DFT results

| crystal | symmetry | case | functional | theoretical lowest direct band-gap energy E_dir [eV] | measured |
|---|---|---|---|---|---|
| Cd5S4Se(11-20) slab | R-3m | 3.8 Å film | GGA-PBEsol | 0.992 | - |
| HfSSe | C2/c | sheet, 1 layer | DFT-LDA | 0.762 | - |
| Al5As2Sb3 | R3m | (11-20) surface, 6.3 Å film | HSE | 0.659 | - |
| Sr2TiPtO6(100) slab | I4/m | 5.5 Å film | r²SCAN | 0.806 | - |
| Be2SeTe | I-42d | (110) surface, 11.4 Å film | HSE | 3.319 | - |
| BaCdOS(11-20) slab | P6_3mc | 8.3 Å film | HSE | 3.183 | - |
| InGa4P5(11-20) slab | R3m | 7.8 Å film | r²SCAN | 1.916 | - |
| SrAgTaS4 | P2_1/m | - | r²SCAN+D3(BJ)-ATM+SOC | 2.501 | - |
| CdHg2Zn2Te5(010) slab | R3m | 6.7 Å film | HSE | 1.918 | - |
| Rb2PdO2(010) slab | Cmc2_1 | 16.8 Å film | HSE | 1.312 | - |
| AgInGeO4 | I-4 | (100) surface, 8.1 Å film | DFT-LDA | 1.044 | - |
| Ba2SnTe3 | P-3m1 | (11-20) surface, 4.8 Å film | r²SCAN | 2.009 | - |
| BaI4(100) slab | P-1 | 17.2 Å film | HSE | 2.414 | - |
| HfZrS2Se2 | P2_1/m | - | MS1 | 0.979 | - |
| In5As2Sb3(010) slab | Imm2 | 11.2 Å film | rMS-RPBEl | 0.500 | bulk InAs0.4Sb0.6 (alloy, F-43m): optical gap = 0.1 eV (298 K, approximate composition of gap minimum; may be raised by Moss-Burstein shift, optical absorption) |
| silver astatide (AgAt) | F-43m | - | optB86b-vdW | 0.394 | - |